Simulation summary

According to r2SCAN, an O atom (bonded to 1 In and 3 Zn; 2.68 Å from the defect) at interstitial H (charge -1; as a hydroxyl; nearest metals Zn at 2.3 Å, Zn at 2.4 Å, Zn at 2.5 Å, Zn at 2.6 Å and In at 2.8 Å) in amorphous In-Ga-Zn-O (In:Ga:Zn = 2:1:3) (remark: not checked against measurements; a learned potential made the glass; metals trap two of the electrons, and in HSE06 such forms are almost never as stable as charge +1; includes a lasting rearrangement of the glass; without the cell's charged background, about 0.2 eV higher per unit of positive charge; with the core hole its sign may differ) has an initial-state ΔBE(O 1s) vs. the O mean in the defect-free film of 0.07 eV and an O 1s binding energy shift in the initial-state approximation, relative to the same atom without the defect of -0.43 eV.
According to r2SCAN, an O atom (bonded to 4 In; 3.06 Å from the defect) at an O vacancy holding one H (charge -1; as H on metal; the missing O was bonded to 4 In; nearest metals In at 1.9 Å, In at 2.0 Å, In at 2.3 Å, In at 2.9 Å and Zn at 3.7 Å) in a-InZnO (In:Zn = 5:1) (remark: not checked against measurements; a learned potential made the glass; it may ionize in a larger cell; metals trap two of the electrons, and in HSE06 such forms are almost never as stable as charge +1; without the cell's charged background, about 0.2 eV higher per unit of positive charge; with the core hole its sign may differ) has an initial-state ΔBE(O 1s) vs. the O mean in the defect-free film of -0.50 eV and an O 1s binding energy shift in the initial-state approximation, relative to the same atom without the defect of -0.37 eV.
According to r2SCAN, an O atom (bonded to 2 In, 1 Ga and 1 Zn; 3.88 Å from the defect) at interstitial H (charge +1; as a hydroxyl; nearest metals Zn at 2.3 Å, Ga at 2.3 Å, Zn at 2.8 Å, Ga at 2.9 Å and Ga at 3.0 Å) in amorphous In-Ga-Zn-O (In:Ga:Zn = 1:3:2) (remark: not checked against measurements; a learned potential made the glass; includes a lasting rearrangement of the glass; without the cell's charged background, about 0.2 eV higher per unit of positive charge; with the core hole its sign may differ) has an initial-state ΔBE(O 1s) vs. the O mean in the defect-free film of 0.26 eV and an O 1s binding energy shift in the initial-state approximation, relative to the same atom without the defect of 0.10 eV.
According to r2SCAN, an O atom (bonded to 3 Ga; 3.98 Å from the defect) at interstitial H (charge -1; as a hydroxyl; nearest metals Ga at 2.3 Å, Ga at 2.5 Å, Ga at 2.6 Å, Zn at 2.7 Å and Ga at 2.9 Å) in a-GaZnO (Ga:Zn = 5:1) (remark: not checked against measurements; a learned potential made the glass; metals trap two of the electrons; without the cell's charged background, about 0.2 eV higher per unit of positive charge; with the core hole its sign may differ) has an initial-state ΔBE(O 1s) vs. the O mean in the defect-free film of 0.06 eV and an O 1s binding energy shift in the initial-state approximation, relative to the same atom without the defect of 0.03 eV.
According to r2SCAN, an O atom (bonded to 2 In and 1 Ga; 3.83 Å from the defect) at an O vacancy holding one H (charge -1; as H on metal; the missing O was bonded to 2 In and 1 Ga; nearest metals In at 1.9 Å, In at 1.9 Å, Ga at 1.9 Å, In at 3.3 Å and Ga at 3.5 Å) in amorphous In-Ga oxide (In:Ga = 1:2) (remark: not checked against measurements; a learned potential made the glass; metals trap two of the electrons, and in HSE06 such forms are almost never as stable as charge +1; without the cell's charged background, about 0.2 eV higher per unit of positive charge; with the core hole its sign may differ) has an initial-state ΔBE(O 1s) vs. the O mean in the defect-free film of 0.37 eV and an O 1s binding energy shift in the initial-state approximation, relative to the same atom without the defect of 0.10 eV.
According to r2SCAN, an O atom (bonded to 3 In and 1 Zn; 3.45 Å from the defect) at interstitial H (charge +1; as a hydroxyl; nearest metals Zn at 2.4 Å, Zn at 2.5 Å, Zn at 2.5 Å, In at 2.8 Å and Zn at 2.9 Å) in a-InZnO (In:Zn = 2:1) (remark: not checked against measurements; a learned potential made the glass; without the cell's charged background, about 0.2 eV higher per unit of positive charge; with the core hole its sign may differ) has an initial-state ΔBE(O 1s) vs. the O mean in the defect-free film of 0.35 eV and an O 1s binding energy shift in the initial-state approximation, relative to the same atom without the defect of -0.02 eV.
According to r2SCAN, an O atom (bonded to 2 In and 2 Zn; 3.07 Å from the defect) at interstitial H (charge -1; as H on metal; nearest metals Zn at 1.6 Å, In at 1.9 Å, Zn at 2.4 Å, Zn at 3.1 Å and Zn at 3.4 Å) in a-InZnO (In:Zn = 1:3) (remark: not checked against measurements; a learned potential made the glass; usually not the lowest form at this charge; without the cell's charged background, about 0.2 eV higher per unit of positive charge; with the core hole its sign may differ) has an initial-state ΔBE(O 1s) vs. the O mean in the defect-free film of -0.03 eV and an O 1s binding energy shift in the initial-state approximation, relative to the same atom without the defect of 0.03 eV.
At the r2SCAN level, an O atom (bonded to 3 In; 3.11 Å from the defect) at interstitial H (charge -1; as H on metal; nearest metals Zn at 1.7 Å, Zn at 2.0 Å, In at 2.4 Å, In at 2.8 Å and Ga at 3.6 Å) in amorphous In-Ga-Zn-O (In:Ga:Zn = 2:3:1) (remark: not checked against measurements; a learned potential made the glass; usually not the lowest form at this charge; includes a lasting rearrangement of the glass; without the cell's charged background, about 0.2 eV higher per unit of positive charge; with the core hole its sign may differ) shows an initial-state ΔBE(O 1s) vs. the O mean in the defect-free film of -0.29 eV and an O 1s binding energy shift in the initial-state approximation, relative to the same atom without the defect of 0.16 eV.
At the r2SCAN level, an O atom (bonded to 2 In and 1 Ga; 1.64 Å from the defect) at interstitial H (charge +1; as a hydroxyl; nearest metals Ga at 2.3 Å, In at 2.4 Å, Ga at 2.6 Å, In at 3.0 Å and In at 3.4 Å) in a-InGaO (In:Ga = 2:1) (remark: not checked against measurements; a learned potential made the glass; without the cell's charged background, about 0.2 eV higher per unit of positive charge; with the core hole its sign may differ) shows an initial-state ΔBE(O 1s) vs. the O mean in the defect-free film of 0.11 eV and an O 1s binding energy shift in the initial-state approximation, relative to the same atom without the defect of 0.07 eV.
According to r2SCAN, an O atom (bonded to 1 Ga and 3 Zn; 3.76 Å from the defect) at interstitial H (charge +1; as a hydroxyl; nearest metals Ga at 2.3 Å, Zn at 2.4 Å, Zn at 2.5 Å, Zn at 2.5 Å and Ga at 2.9 Å) in low-density a-InGaZnO4 (ρ = 5.53 g/cm³) (remark: not checked against measurements; a learned potential made the glass; without the cell's charged background, about 0.2 eV higher per unit of positive charge; with the core hole its sign may differ) has an initial-state ΔBE(O 1s) vs. the O mean in the defect-free film of 0.17 eV and an O 1s binding energy shift in the initial-state approximation, relative to the same atom without the defect of 0.23 eV.
According to r2SCAN, an O atom (bonded to 3 In; 3.65 Å from the defect) at an O vacancy with one H 2.6 Å away (charge -1; as H on metal; the missing O was bonded to 3 In; the metals nearest to the vacant site are In at 1.9 Å, In at 2.2 Å, In at 2.3 Å, In at 2.9 Å and Zn at 3.2 Å) in amorphous In-Ga-Zn-O (In:Ga:Zn = 10:1:1) (remark: not checked against measurements; a learned potential made the glass; it may ionize in a larger cell; metals trap two of the electrons, and in HSE06 such forms are almost never as stable as charge +1; without the cell's charged background, about 0.2 eV higher per unit of positive charge; with the core hole its sign may differ) has an initial-state ΔBE(O 1s) vs. the O mean in the defect-free film of -0.16 eV and an O 1s binding energy shift in the initial-state approximation, relative to the same atom without the defect of -0.04 eV.
At the r2SCAN level, an O atom (bonded to 1 In and 2 Ga; to 1 In, 2 Ga and 1 Zn without the defect; 3.91 Å from the defect) at an O vacancy (charge 0; the missing O was bonded to 2 Ga and 1 Zn; nearest metals Ga at 1.6 Å, Zn at 1.7 Å, Ga at 2.2 Å, Ga at 2.6 Å and In at 3.3 Å) in amorphous In-Ga-Zn-O (In:Ga:Zn = 1:4:1) (remark: not checked against measurements; a learned potential made the glass; with the core hole its sign may differ) shows an initial-state ΔBE(O 1s) vs. the O mean in the defect-free film of 0.08 eV and an O 1s binding energy shift in the initial-state approximation, relative to the same atom without the defect of 0.07 eV.
According to r2SCAN, an O atom (bonded to 1 In, 1 Ga and 1 Zn; 3.54 Å from the defect) at interstitial H (charge +1; as a hydroxyl; nearest metals In at 2.5 Å, In at 2.5 Å, In at 2.7 Å, Zn at 3.0 Å and In at 3.3 Å) in amorphous In-Ga-Zn-O (In:Ga:Zn = 2:1:2) (remark: not checked against measurements; a learned potential made the glass; without the cell's charged background, about 0.2 eV higher per unit of positive charge; with the core hole its sign may differ) has an initial-state ΔBE(O 1s) vs. the O mean in the defect-free film of -0.04 eV and an O 1s binding energy shift in the initial-state approximation, relative to the same atom without the defect of 0.03 eV.
According to r2SCAN, an O atom (bonded to 1 In and 2 Ga; 2.82 Å from the defect) at interstitial H (charge +1; as a hydroxyl; nearest metals Ga at 2.4 Å, Ga at 2.5 Å, Ga at 2.9 Å, In at 3.0 Å and Ga at 3.1 Å) in a-InGaO (In:Ga = 1:5) (remark: not checked against measurements; a learned potential made the glass; includes a lasting rearrangement of the glass; without the cell's charged background, about 0.2 eV higher per unit of positive charge; with the core hole its sign may differ) has an initial-state ΔBE(O 1s) vs. the O mean in the defect-free film of -0.22 eV and an O 1s binding energy shift in the initial-state approximation, relative to the same atom without the defect of 0.05 eV.
According to r2SCAN, an O atom (bonded to 2 Ga and 2 Zn; 3.19 Å from the defect) at interstitial H (charge -1; as a hydroxyl; nearest metals Zn at 2.2 Å, Zn at 2.4 Å, Zn at 2.4 Å, Zn at 2.4 Å and Zn at 2.7 Å) in amorphous Ga-Zn oxide (Ga:Zn = 1:2) (remark: not checked against measurements; a learned potential made the glass; metals trap two of the electrons, and in HSE06 such forms are almost never as stable as charge +1; includes a lasting rearrangement of the glass; without the cell's charged background, about 0.2 eV higher per unit of positive charge; with the core hole its sign may differ) has an initial-state ΔBE(O 1s) vs. the O mean in the defect-free film of -0.18 eV and an O 1s binding energy shift in the initial-state approximation, relative to the same atom without the defect of 0.01 eV.
At the r2SCAN level, an O atom (bonded to 1 Ga and 3 Zn; 3.71 Å from the defect) at an O vacancy (charge +2; the missing O was bonded to 2 Ga and 1 Zn; nearest metals Ga at 1.9 Å, Zn at 2.0 Å, Ga at 2.7 Å, Ga at 3.3 Å and Zn at 3.4 Å) in a-GaZnO (Ga:Zn = 1:1) (remark: not checked against measurements; a learned potential made the glass; without the cell's charged background, about 0.2 eV higher per unit of positive charge; with the core hole its sign may differ) shows an initial-state ΔBE(O 1s) vs. the O mean in the defect-free film of 0.21 eV and an O 1s binding energy shift in the initial-state approximation, relative to the same atom without the defect of -0.04 eV.
At the r2SCAN level, an O atom (bonded to 1 In and 3 Zn; 3.07 Å from the defect) at an O vacancy with one H 2.9 Å away (charge -1; as H on metal; the missing O was bonded to 4 Zn; the metals nearest to the vacant site are Zn at 1.5 Å, Zn at 1.6 Å, Zn at 1.8 Å, Zn at 2.3 Å and Zn at 3.2 Å) in a-InZnO (In:Zn = 1:2) (remark: not checked against measurements; a learned potential made the glass; it may ionize in a larger cell; metals trap two of the electrons, and in HSE06 such forms are almost never as stable as charge +1; without the cell's charged background, about 0.2 eV higher per unit of positive charge; with the core hole its sign may differ) shows an initial-state ΔBE(O 1s) vs. the O mean in the defect-free film of 0.24 eV and an O 1s binding energy shift in the initial-state approximation, relative to the same atom without the defect of -0.05 eV.
According to r2SCAN, an O atom (bonded to 1 In and 2 Ga; 3.44 Å from the defect) at an O vacancy holding two H (charge +2; as one H on metal and a hydroxyl; the missing O was bonded to 2 In and 1 Ga; nearest metals Ga at 1.8 Å, In at 2.3 Å, In at 2.9 Å, In at 3.7 Å and Ga at 3.7 Å) in amorphous In-Ga oxide (In:Ga = 1:1) (remark: not checked against measurements; a learned potential made the glass; without the cell's charged background, about 0.2 eV higher per unit of positive charge; with the core hole its sign may differ) has an initial-state ΔBE(O 1s) vs. the O mean in the defect-free film of 0.27 eV and an O 1s binding energy shift in the initial-state approximation, relative to the same atom without the defect of -0.09 eV.
At the r2SCAN level, an O atom (bonded to 4 In; 2.68 Å from the defect) at interstitial H (charge -1; as H on metal; nearest metals In at 1.8 Å, In at 2.1 Å, In at 2.3 Å, In at 2.8 Å and In at 3.5 Å) in a-InGaO (In:Ga = 3:1) (remark: not checked against measurements; a learned potential made the glass; usually not the lowest form at this charge; without the cell's charged background, about 0.2 eV higher per unit of positive charge; with the core hole its sign may differ) shows an initial-state ΔBE(O 1s) vs. the O mean in the defect-free film of -0.21 eV and an O 1s binding energy shift in the initial-state approximation, relative to the same atom without the defect of -0.10 eV.
According to r2SCAN, an O atom (bonded to 2 In and 1 Ga; 3.27 Å from the defect) at an O vacancy holding two H (charge 0; as two H on metals; the missing O was bonded to 2 In and 1 Ga; nearest metals Ga at 2.0 Å, In at 2.0 Å, In at 2.2 Å, Ga at 3.2 Å and Ga at 3.4 Å) in amorphous In-Ga-Zn oxide (In:Ga:Zn = 3:2:1) (remark: not checked against measurements; a learned potential made the glass; with the core hole its sign may differ) has an initial-state ΔBE(O 1s) vs. the O mean in the defect-free film of -0.43 eV and an O 1s binding energy shift in the initial-state approximation, relative to the same atom without the defect of -0.04 eV.
According to r2SCAN, an O atom (bonded to 1 Ga and 3 Zn; 3.19 Å from the defect) at an O vacancy (charge 0; the missing O was bonded to 1 Ga and 3 Zn; nearest metals Zn at 1.4 Å, Zn at 1.8 Å, Zn at 1.9 Å, Ga at 3.0 Å and Zn at 3.4 Å) in amorphous Ga-Zn oxide (Ga:Zn = 1:5) (remark: not checked against measurements; a learned potential made the glass; includes a lasting rearrangement of the glass; with the core hole its sign may differ) has an initial-state ΔBE(O 1s) vs. the O mean in the defect-free film of 0.34 eV and an O 1s binding energy shift in the initial-state approximation, relative to the same atom without the defect of -0.30 eV.
At the r2SCAN level, an O atom (bonded to 4 In; 3.76 Å from the defect) at an O vacancy holding two H (charge +2; as one H on metal and a hydroxyl; the missing O was bonded to 3 In; nearest metals In at 2.2 Å, In at 2.3 Å, In at 2.4 Å, In at 3.2 Å and In at 3.2 Å) in amorphous In2O3 (remark: not checked against measurements; a learned potential made the glass; without the cell's charged background, about 0.2 eV higher per unit of positive charge; with the core hole its sign may differ) shows an initial-state ΔBE(O 1s) vs. the O mean in the defect-free film of 0.52 eV and an O 1s binding energy shift in the initial-state approximation, relative to the same atom without the defect of 0.27 eV.
According to r2SCAN, an O atom (bonded to 1 Ga and 3 Zn; 3.27 Å from the defect) at an O vacancy (charge 0; the missing O was bonded to 1 Ga and 2 Zn; nearest metals Zn at 1.3 Å, Ga at 1.6 Å, Ga at 2.8 Å, Zn at 2.9 Å and Zn at 3.4 Å) in amorphous In-Ga-Zn-O (In:Ga:Zn = 1:3:6) (remark: not checked against measurements; a learned potential made the glass; with the core hole its sign may differ) has an initial-state ΔBE(O 1s) vs. the O mean in the defect-free film of -0.56 eV and an O 1s binding energy shift in the initial-state approximation, relative to the same atom without the defect of -0.29 eV.
According to r2SCAN, an O atom (bonded to 3 Ga and 1 Zn; to 2 Ga and 2 Zn without the defect; 3.82 Å from the defect) at an O vacancy (charge 0; the missing O was bonded to 2 Ga and 2 Zn; nearest metals Zn at 2.1 Å, Ga at 2.2 Å, Ga at 2.2 Å, Zn at 2.3 Å and Ga at 3.5 Å) in amorphous Ga-Zn oxide (Ga:Zn = 2:1) (remark: not checked against measurements; a learned potential made the glass; with the core hole its sign may differ) has an initial-state ΔBE(O 1s) vs. the O mean in the defect-free film of -0.58 eV and an O 1s binding energy shift in the initial-state approximation, relative to the same atom without the defect of -0.31 eV.